Calculations on the gas-phase dissociation GaCl2(NEtMe)⁻ → GaCl2⁻ + NEtMe with ωB97M-V//ωB97X-D3(BJ) (remark: not checked against measurements) yield a dissociation energy at 0 K of 1.18 eV. Calculations on gaseous IrO2F (name: fluorodioxoiridium) with CCSD(T)//ωB97X-D3(BJ) (remark: not checked against measurements) yield a vertical IP of 11.02 eV, an E(neutral) − E(anion) with both at the neutral equilibrium geometry of 2.02 eV, an electron affinity (adiabatic) of 2.48 eV and an anion VDE of 2.96 eV. Calculations on a surface O atom (bonded to H and Si, and to Ta of the adsorbate; donating an H bond to O; 0.1 Å below the adsorbate-free surface's top heavy atom) beside intact adsorbed TaCl5 on OH/H-terminated Si(100)-(2×1) (one of each per dimer, all OH on the same side of the dimer row) (surface coverage 0.85 nm⁻²) with r2SCAN on r2SCAN+rVV10 geometries yield a Bader charge on O in the ground state of -1.47 e and an atoms-in-molecules (AIM) charge on O with the core vacancy present and its charge counted of -1.12 e. With harmonic transition-state theory on rev-vdW-DF2, we obtain for cyclo[CCCH2CHCHCCH2CH]* + O* → cyclo[CCCH2CHCHCCHCH]* + OH* on Rh(111) (remark: this method missed its lab check on barriers) a common logarithm of the rate constant of the forward reaction in s⁻¹ per site, at 200 °C and unit coverages of 2.4, a common logarithm of the rate constant of the forward reaction in s⁻¹ per site, at 300 °C and unit coverages of 4.3, a common logarithm of the rate constant of the forward reaction in s⁻¹ per site, at 400 °C and unit coverages of 5.7 and a common logarithm of the rate constant of the back reaction in s⁻¹ per site, at 300 °C and unit coverages of 3.3. With PBEsol ΔSCF on HSE06 geometries, we obtain for a Zn atom (bonded to 3 O at 1.86 to 1.93 Å; 3.3 Å from the defect's centre; 1.6 Å into the amorphous InGaZn4O7 from the interface) at an O vacancy with 2 N in place of 2 O beside it (charge 0; 1.3 Å into the amorphous Al2O3 from the interface) in a stack of a-Al2O3/a-InGaZn4O7 stack (remark: atoms' shifts narrowly missed their lab check; one small model of the interface; includes a wider rearrangement of the stack; atoms move off their sites) a Zn 2p BE shift vs. the same atom without the defect of 0.30 eV, a ΔEB^initial(Zn 2p) vs. the same atom without the defect of 0.58 eV and a final-state (screening) contribution to the Zn 2p binding energy shift relative to the same atom in the defect-free structure of -0.28 eV. With r2SCAN molecular dynamics, we obtain for one impact of a neutral 35 eV Ar atom on pristine monoclinic HfO2(-111) (incident along the normal, aimed at a point 0.1 Å from the highest atom, which is O, on a line that passes 0.10 Å from O at the top and 1.82 Å from Hf 0.9 Å below the top, slab at 0 K, depths below the host's highest atom, negative above it) (remark: one trajectory, not a mean) an E_kin of the slab at 1 fs of 0.00 eV, an E_kin of the slab at 6 fs of 0.00 eV, an E_kin of the slab at 11 fs of 0.05 eV, an E_kin of the slab at 16.5 fs of 2.17 eV, an E_kin of the slab at 20.5 fs of 8.87 eV and an E_kin of the slab at 26.1 fs of 13.85 eV. Calculations on SrAu3In3 intermetallic in Pmmn (crystal structure from r²SCAN, cell edges a, b, c in order of increasing length) with PBEsol yield an a-axis ρ₀λ figure of merit in the constant-mean-free-path approximation of 14.1 ×10⁻¹⁶ Ω m², a (ρ₀λ)_b, constant mean free path of 18.1 ×10⁻¹⁶ Ω m², a ρλ along the c axis at constant λ of 23.0 ×10⁻¹⁶ Ω m² and a ρλ (constant λ, from direction-averaged σ) of 17.7 ×10⁻¹⁶ Ω m². With HSE06, we obtain for F at an interstitial site neighboring F at an interstitial site in 4H-SiC (most stable geometry for each charge state) (remark: the pair may not be bound; not checked against measurements) a defect level E(0/-2) − Ev, hydrostatic strain with ΔV/V₀ = -1.5% of 2.019 eV, a defect level E(0/-2) − Ev, hydrostatic strain with ΔV/V₀ = +1.5% of 1.997 eV, an ε(0/-2) − E_VBM at -2% biaxial (001) strain of 1.837 eV, an ε(0/-2) − E_VBM at +2% biaxial (001) strain of 1.992 eV, a CTL (0/-2) from the valence band edge at -1% strain, [100] uniaxial loading, most favourable orientation of 1.986 eV and a CTL (0/-2) from the valence band edge at +1% strain, [100] uniaxial loading, most favourable orientation of 2.022 eV. With r2SCAN with half a core hole, we obtain for the mean spectrum of 64 random O atoms in a-InGaZnO4 (non-defective, convolved with a 1 eV broadening function, energies calibrated using the peak observed for ZnO) (remark: not checked against measurements; a learned potential made the glass) a σ_abs at the only O K-edge peak of 0.95 Mb. With PBE0-D3(BJ)/SMD//B3LYP-D4, we obtain for the forward reaction of the aqueous equilibrium H2O2 + [Ga(OH)3(NH2)]⁻ ⇌ NH3 + [Ga(OH)3(OOH)]⁻ (un-ionized molecules at 1 M in pure water, without explicit solvation) (remark: checked against only a few measurements) a free-energy change ΔG from reactants to products at 25 °C of -44.6 kJ mol⁻¹. With r2SCAN+rVV10, we obtain for the polar Pca2₁ phase of Hf0.5Zr0.5O2 with 12.5 cat.% Gd and compensating vacancies on 3.12% of O sites ((111) epitaxial film, -2% biaxial strain, alloy modeled by one Hf14Zr14Gd4O62 SQS) an effective CN of Gd of 6.9, an average bond length lav of Gd of 2.312 Å, an effective CN of Hf of 6.5, an average bond length lav of Hf of 2.113 Å, an effective CN of Zr of 6.6 and an average bond length lav of Zr of 2.135 Å. Calculations on the reaction W(CO)6 → W(CO)5* + CO on amorphous Al2O3 with 7.2 OH per nm² (1.11 nm² cell) with optB88-vdW//r2SCAN+rVV10 (remark: r2SCAN+rVV10 missed its lab check on barriers; includes a surface proton's move; one patch of a glass that a learned potential made; other bonds change too; the slab has a lower form) yield an ETS − EIS, with the adsorbed state as initial state (IS) of 1.25 eV.